Crystal & Space group & System & Functional & Lowest optical-branch frequency at the BZ center (negative for an imaginary mode) [cm⁻¹] \\
\hline
InPd & P63/mmc & on the lattice of InCu & HSE06 & 83.95 \\
NbSn2PtS8 & P2/m & - & rVV10 & -70.23 \\